Computed values

## Al2HfTi2, film with its surfaces parallel to the (100) planes, ~7 Å thick, indexed on the ordered crystal's axes, outermost Al replaced by Mg
DFT-HSE06 results
remark: doubtful
net spin moment: 0.32 Bohr magnetons per atom

## tetragonal rubidium hexabromotellurate in I4/m, #87
DFT-PBEsol results
ΔHf: -1.21 eV/atom

## monoclinic CsP2S7V in C2, #5
TM results
computed band gap: 0.56 eV

## tetragonal C2MoSi in P-4m2, #115
DFT (LDA) results
N(E) within ~0.4 eV of EF: 0.656 states/eV per atom

## cubic CoHfNi4 in F-43m, #216, V(Hf) (q = 0) defect, 24-atom supercell
PBEsol+SOC results
N(E) within ~0.4 eV of EF: 1.416 states/eV per atom
net spin magnetisation per cell: 12.07 Bohr magnetons
max. atomic spin moment ms: 1.783 Bohr magnetons
largest absolute orbital contribution to an atom's magnetic moment: 0.153 Bohr magnetons

## monoclinic Al3W in C2/m, #12, H(i) (q = 0) defect, 32-atom supercell
DFT-HSE06 results
N(E) within ~0.4 eV of EF: 0.147 states/eV per atom

## trigonal Br6GePb2 in P-31m, #162, freestanding sheet, number of layers: 1
rVV10 results
computed band gap: 2.50 eV

## CoAl2 in P4/mmm
SCAN+rVV10 results
N(E) within ~0.4 eV of EF: 0.412 states/eV per atom

## triclinic C4N4Nb5Zr3 in P1, #1, V(Zr) (q = 0) defect (next to 4 C and 2 N), 32-atom supercell
DFT-PBEsol results
N(E) within ~0.4 eV of EF: 0.352 states/eV per atom

## orthorhombic N2TiV3 in Imma, #74
mBEEF results
remark: doubtful: it includes the strain energy of another functional's geometry
ΔHf: -1.03 eV/atom

## hexagonal AuScSi (11-20) surface in P-6m2, #187, film 4.2 angstroms in thickness
DFT-r2SCAN results
computed band gap: 0.00 eV

## trigonal Fe2O9SnSr3 in P-3, #147, V(O) (q = 0) defect (next to 2 Fe), 45-atom supercell
DFT-HSE06 results
N(E) within ~0.4 eV of EF: 0.026 states/eV per atom
spin polarization near the Fermi level: 99.90 %
net spin magnetisation per cell: 26 Bohr magnetons
max. atomic spin moment ms: 3.866 Bohr magnetons

## rhombohedral In3Mg2S8V in R-3m, #166, Mg(i) (q = 0) defect, 28-atom supercell
PBEsol+DMFT results
long-time d-shell moment in the paramagnet (maximum over sites): 2.925 Bohr magnetons
instantaneous d-shell moment (maximum over sites): 3.069 Bohr magnetons

## UCoAl in P-62m, (10-10) surface, 5.6 Å film
DFT-r2SCAN results
remark: doubtful
N(E) within ~0.2 eV of EF: 0.886 states/eV per atom
spin polarization near the Fermi level: 43.71 %
max. atomic spin moment ms: 2.052 Bohr magnetons

## orthorhombic Al4Ca2PdPt5 in Cmmm, #65
PBEsol+DMFT results
long-time d-shell moment in the paramagnet (maximum over sites): 0.000 Bohr magnetons
instantaneous d-shell moment (maximum over sites): 0.653 Bohr magnetons
mass enhancement m*/m: 1.001

## orthorhombic CHf2N5Zr4 in Pmmm, #47, S(N) defect (site 1 of 3), 1 in every 20 substituted
DFT-r2SCAN results
length of lattice vector a: 3.267 Å
b-axis length: 4.610 Å
c lattice constant: 9.814 Å
average nearest-neighbor distance at the 6-coordinate dopant site: 2.481 Å
relative change in mean atomic volume: 1.990 %